Calculated properties

wurtzite-type GaN with calcium substituted on 16.7% and hafnium on 16.7% of the cation sites ((0001) film at +2% biaxial strain, one quasi-random Ga32Ca8Hf8N48 cell, uniform polarization reversal through the layered hexagonal structure) was studied in r²SCAN+rVV10 (remark: this method missed its lab check; real films switch at far lower fields), where its intrinsic coercive field from the path's steepest slope (forward) equals 21.5 MV/cm and its intrinsic coercive field from the path's steepest slope (backward) equals 21.6 MV/cm. Mg-substituted wurtzite ZnS (4.17% cation-site substitution) (stress-free, one quasi-random Zn46Mg2S48 cell, lowest unconstrained path found for polarization reversal in 48 formula units) was studied in LDA (remark: not checked against measurements), where its switching barrier equals 86.0 meV per formula unit. monoclinic (P21/c) HfO2 with Ce on 12.5% of the cation sites (clamped to the polar phase's (001) plane at -2% biaxial strain, in its own lowest orientation, one quasi-random Hf28Ce4O64 cell) was studied in r²SCAN+rVV10 (remark: not checked against measurements; the monoclinic phase is strongly distorted), where its energy relative to the polar Pca21 film equals -3.2 meV per formula unit. Within harmonic transition-state theory on RPBE//rev-vdW-DF2, the reaction Ti(CH3CH(CH3)O)2* → Ti(CH3CH(CH2)O)(CH3CH(CH3)O)* + H* on Si/Ti-terminated C54-TiSi2(131) (axes a < b < c) (remark: the barrier may be too low, as DFT didn't follow the whole path) is found to have a log10 of the forward rate constant in s⁻¹ (200 °C) of 3.8, a log10 of the forward rate constant in s⁻¹ (300 °C) of 5.3, a log10 of the forward rate constant in s⁻¹ (400 °C) of 6.3 and a log10 of the backward rate constant in s⁻¹ (300 °C, per site at unit coverages) of 9.9. Within rev-vdW-DF2//r²SCAN+rVV10, the reaction O-SnCl3* + H2O → O-SnCl2(OH)* + HCl (co-reactant's ligand exchange; following O-H* + SnCl4 → O-SnCl3* + HCl; the grafted Sn is bonded to one O and two OH of the surface) on hydroxylated (010) surface of β-Ga2O3 with terminal and bridging OH densities of 5.8 and 5.8 nm⁻², respectively (1.37 nm² cell) (remark: r2SCAN+rVV10 missed its lab check on barriers; a higher saddle may lie on the way; the barrier may be largely the molecule's release from another site; the products lie above the transition state; the saddle covers only part of the step) is found to have an activation barrier (from the adsorbed state) of 0.98 eV, a transition-state energy (relative to the separated reactants) of 0.28 eV and an overall barrier (largest rise from any state to a later one, desorption included) of 1.24 eV. Within r2SCAN, Rh in Fm-3m, cubic (in tension along [211], other stresses relaxed) (remark: run without spin, though a magnetic state lies lower at the highest stress) is found to have a true tensile stress (at 1% tensile strain) of 4.17 GPa, a true tensile stress (at 2.5% tensile strain) of 9.83 GPa, a true tensile stress (at 5% tensile strain) of 17.7 GPa and a true tensile stress (at 7.5% tensile strain) of 23.5 GPa. An In atom (bonded to 6 O; 3.88 Å from the defect) at an O vacancy holding one H (charge -1; as H on metal; the missing O was bonded to 4 In; nearest metals In at 2.0 Å, In at 2.3 Å, In at 2.3 Å, In at 2.3 Å and In at 3.6 Å) in amorphous In-Ga-O with In:Ga = 3:1 was studied in LAK on r²SCAN geometries (remark: such values missed their lab check, which had only other elements; a learned potential made the glass; it may ionize in a larger cell; metals trap two of the electrons, and in HSE06 such forms are almost never as stable as charge +1; the sign means little, as η is near 1), where its quadrupole coupling C_Q of ¹¹⁵In equals -211 MHz. Within rev-vdW-DF2, the band of the antisymmetric C-H stretch of CH3 bonded to Si (6 modes per cell) at the reacting site after the step O-H* + SiMe3(NMe2) → O-SiMe3* + HNMe2 on Si(111) with each topmost Si atom capped by a single OH group (1.2 nm² cell) (remark: not checked against measurements; an idealized termination; the product may have lower forms) is found to have an infrared intensity (per cell, field normal to the surface) of 15 km/mol. an extra Ag atom in amorphous SiO2 with one OH group to six Si (Fermi level at mid-gap) was studied in r²SCAN+rVV10 on r²SCAN geometries (remark: not checked against measurements; the glass is a bond-switching model), where its most stable charge state equals 1 e. A free-standing 0.58 nm diameter [001] nanowire of HfSi2 in Cmcm (6 atoms per repeat, as Hf2Si4, 300 K, current along the wire) was studied in PBEsol on rescaled r²SCAN geometries (remark: not checked against measurements), where its ballistic conductance equals 5.00 G₀, its ballistic conductance per cross-sectional area equals 1.47 ×10¹⁵ S/m², its ratio to the bulk's ballistic conductance per area equals 3.48 and its ratio to the bulk's conductivity (at the same constant relaxation time) equals 2.78. Within r²SCAN+rVV10, a loss peak (mostly the antisymmetric C-H stretch of CH3 bonded to Si) in the infrared difference spectrum (after less before, reacting groups only, field normal to the surface, 20 cm-1 line width) of the step O-SiMe3* + WF6 → O-WF5* + SiMe3F (earlier: SiMe3(NMe2) binds at O-H and loses NMe2 as HNMe2) on OH-terminated α-cristobalite SiO2(101) with 4.9 single Si-OH groups per nm² (1.6 nm² cell) (remark: not checked against measurements; the product may have lower forms) is found to have an infrared intensity lost (per cell, as that of one line of the same height) of 16 km/mol. Within HSE06, Ti_ad on free-standing ML TiS3 (remark: depends on the cell's size; the same atoms are lower as another defect; not checked against measurements) is found to have a binding energy of the free neutral atom to the sheet (positive if bound) of 4.60 eV. Within binary-encounter-Bethe (BEB) theory on G0W0 levels//ωB97X-D3(BJ), gaseous SnH2F (name: fluorodihydridotin) (remark: this method missed its lab check) is found to have a peak total electron-impact ionization cross section of 5.80 Å². The In_Ga–H_i center in α-GaN (charge +1, atom: Ga with 4 N at 1.91 to 2.04 Å, 2.1 Å from the defect) was studied in r2SCAN, where its Bader charge of Ga (ground state) equals 1.60 e and its change in the Bader charge of Ga (from the perfect crystal) equals -0.01 e. interstitial Rh in amorphous LaAlO3 (charge +3, mean over cells' lowest sites) was studied in r2SCAN (remark: a learned potential made the glass), where its Bader charge of Rh equals 1.24 e and its net spin moment equals 1 μB. Within HSE06, the HfSiO4/Si(001) interface with As substituting the Si of a dangling bond backed by two Si and one O (0.6 Å into the Si from interface 2, the lower (001) face of Si against HfSiO4) (remark: one site in one model) is found to have a net spin moment (charge state 0) of 0.00 μB, a length of the As atom's shortest bond, to O (charge state 0) of 1.812 Å and an intrinsic atomic orbital (IAO) charge of the As atom (charge state 0) of 0.36 e. S solute at the (11-22)[1-100] symmetrical tilt grain boundary in hcp Ru (one solute atom per 0.95 nm²) was studied in RPBE (remark: only its sign in r2SCAN was checked against measurements), where its Rice-Wang change in the work of separation per solute atom (negative if embrittling) (solute left where the cleavage finds it) equals -3.16 eV. Within ωB97X-D3(BJ), the gas-phase protolysis Pt(CH3)3Cp + HI → Pt(CH3)2CpI + CH4 is found to have a reaction entropy at 298 K and 1 bar of -23.1 J/(mol K) and a zero-point contribution to the reaction enthalpy of 10.0 kJ/mol. Within r²SCAN+rVV10//rev-vdW-DF2, the reaction Ta((CH3)3CN)(N(CH3)2)2(NH2)* → Ta((CH3)3CN)(N(CH3)2)2(NH)* + H* on N-terminated ε-TaN(10-11) (remark: this method puts whole depositions too far uphill) is found to have a reaction energy (each species adsorbed separately) of -0.64 eV. Within PBEsol on rescaled r²SCAN geometries, a free-standing (0001) nanofilm (thickness 0.52 nm) of Pt2Al3 in P-3m1, trigonal (5 atomic layers, both faces Al-terminated and cut 0.97 Å above the next Pt layer, 300 K, current along [1-100]) (remark: not checked against measurements) is found to have a ballistic conductance per width (Fermi level shifted by -0.2 eV) of 4.20 G₀/nm, a ballistic conductance per width (Fermi level shifted by -0.1 eV) of 5.00 G₀/nm, a ballistic conductance per width (Fermi level shifted by +0.1 eV) of 3.39 G₀/nm and a ballistic conductance per width (Fermi level shifted by +0.2 eV) of 2.67 G₀/nm. an isolated slab of 5 cation layers cleaved from bulk Fm-3m fluorite CeO2 parallel to (111) (with 3 HF taken up on each face per 51 Å² cell) was studied in LDA on r²SCAN+rVV10 geometries (remark: not checked against measurements), where its surface energy (mean of both faces, relative to the crystal and free HF at 0 K) equals -0.39 J/m², its energy relative to the bulk cubic (fluorite, Fm-3m) phase and free HF at 0 K equals -122.8 meV per cation and its energy change from the bare film (per HF taken up, negative if favorable) equals -1.491 eV. The Ca_Zr–Ta_Zr center in monoclinic ZrO2 in P21/c, monoclinic (in its lowest form at each charge) was studied in HSE06 (remark: not checked against measurements), where its relaxation volume (charge -1, Fermi level at the valence band top) equals 3.6 Å³, its relaxation volume (charge -1, Fermi level at the conduction band bottom) equals 4.1 Å³, its slope of the formation energy with tensile biaxial strain in the (001) plane (charge -1, Fermi level at the valence band top) equals -96 meV/% and its slope of the formation energy with tensile strain under uniaxial stress along [100] (charge -1, Fermi level at the valence band top) equals -55 meV/%. The N_O–H_i center in ferroelectric orthorhombic HfO2 (charge +2, at a 3-fold site of O, C1 symmetry, local vibrational mode: the highest of 4, mainly a stretch of N-H) was studied in r2SCAN, where its isotope shift of the harmonic wavenumber (D in place of the defect's H) equals -925.1 cm-1, its harmonic H/D wavenumber ratio (D in place of the defect's H) equals 1.370 and its isotope shift of the harmonic wavenumber (¹⁵N in place of ¹⁴N at the defect's N) equals -7.3 cm-1. Within r2SCAN, a Si vacancy with added H near the interface of SiO2 on Si(001) (model 3) (3.4 Å into the Si from interface 1) (remark: one site in one model; shallow levels aren't counted; includes a wider rearrangement of the stack; its rebonding leaves an atom further out short of a bond) is found to have a stable charge with the Fermi level at the VBM of Si of 0.00 e. A surface Ge atom (bonded to 2 O and 3 Ge; 1.6 Å below the adsorbate-free surface's top heavy atom) beside reacted InMe3 (split into C2H6In (on O) and CH3 (on Ge)) on OH/H-terminated Ge(100)-(2×1) (one of each per dimer, all OH on the same side of the dimer row) (coverage 0.78 per nm²) was studied in PBEsol ΔSCF on r²SCAN+rVV10 geometries (remark: its lab check passed, but had no case like this; a 3p hole stands in for the 3d one; other products may be lower), where its core-level Ge 3d5/2 binding energy (from the vacuum level of the adsorbate-free surface, calibrated to one measured line) equals 34.55 eV and its core-level Ge 3d5/2 binding-energy shift (relative to the substrate's own line) equals 0.68 eV. Co(iPr-AMD)2/SiH3Cl thermal ALD of CoSi2 on Si-terminated CoSi2(111) (doses: 10 Pa for 2 s then 100 Pa for 10 s, with 5 s purges, iPr-amd: N,N'-diisopropylacetamidinate) was studied in a mean-field microkinetic model on optB88-vdW//rev-vdW-DF2 (worse than guessing on published processes) (remark: this model missed its lab check; growth from the precursor alone may be false; the precursor already loosens a ligand as it lands; the model has no sink for the precursor's carbon, so any that stays limits growth; some by-products' volatility is assumed; saturation is unsure, as dense layers rebuild the surface; no growth of CoSi2, with solid Si3N4 favoured; that may be false, as this functional puts deposition too far uphill; not yet steady; a gap in growth may be false, as a full layer can jam in the model), where its net Co growth per cycle (400 °C) equals 0.023 atoms/nm² and its net Si growth per cycle (400 °C) equals 0.046 atoms/nm². Within HISS, an O vacancy near the interface of HfO2 on GaN(0001) (3.5 Å into the amorphous HfO2 from interface 2, the N face, (000-1), of GaN against HfO2, at a site bonded to 4 Hf) (remark: one site in one model; includes a wider rearrangement of the stack; a nearby site is lower; a lower state of another sort isn't counted; not converged with the cell's size; a lower structure may be missing; the same calculation in HSE06 missed its lab check) is found to have an effective correlation energy U (charge +1) of -1.64 eV. gaseous SiF(OH)3 (name: fluorotrihydroxysilane) was studied in binary-encounter-Bethe (BEB) theory on G0W0 levels//ωB97X-D3(BJ) (remark: this method missed its lab check), where its peak total electron-impact ionization cross section equals 9.24 Å². An In atom (bonded to 5 O and 1 H; to 6 O without the defect; 2.09 Å from the defect) at an O vacancy holding one H (charge -1; as H on metal; the missing O was bonded to 3 In and 1 Zn; nearest metals In at 2.0 Å, In at 2.0 Å, Zn at 2.3 Å, In at 2.5 Å and In at 3.7 Å) in amorphous In-Ga-Zn oxide (In:Ga:Zn = 5:1:3) was studied in r2SCAN (remark: not checked against measurements; a learned potential made the glass; it may ionize in a larger cell; metals trap two of the electrons, and in HSE06 such forms are almost never as stable as charge +1; without the cell's charged background, about 0.2 eV higher per unit of positive charge; with the core hole its sign may differ), where its initial-state In 1s binding-energy shift (relative to its element's mean in the defect-free film) equals -0.29 eV and its initial-state In 1s binding-energy shift (relative to the same atom without the defect) equals -0.32 eV. Substitutional Re on the Ta site at the 1/2⟨111⟩ screw dislocation in Ta in Im-3m, cubic (Burgers vector 1/2⟨111⟩, line along ⟨111⟩, one defect per 8.5 Å of line) was studied in RPBE on PBEsol geometries (remark: the same calculation in r2SCAN missed its lab check; only the best place tried, as it's hardly bound or is repelled), where its binding energy to the dislocation (positive if they attract) equals -0.02 eV. H interstitial adjacent to the In-terminated InP(001)/Al2O3 interface (0.3 Å into the InP from interface 2, the lower cation-terminated (001) face of InP against Al2O3, bonded to 1 O at charge +1, bonded to 1 O at charge -1, Fermi level at the VBM of InP, against H2 molecules) was studied in HISS (remark: one site in one model; includes a wider rearrangement of the stack; the H stays a proton, with its electrons on the stack's own atoms; not checked against measurements), where its formation energy (charge 0) equals 0.27 eV. Within G0W0@ωB97X-D3(BJ)//ωB97X-D3(BJ), gaseous Hf(NMe2)3(OMe) (name: tris(dimethylamido)(methoxo)hafnium) (remark: not checked against measurements) is found to have a binding energy of occupied level 13 (counted from the highest, with levels of like energy grouped) of 22.6 eV, a binding energy of occupied level 14 (counted from the highest, with levels of like energy grouped) of 26.8 eV, a binding energy of occupied level 15 (counted from the highest, with levels of like energy grouped) of 29.7 eV and a binding energy of occupied level 16 (counted from the highest, with levels of like energy grouped) of 39.3 eV.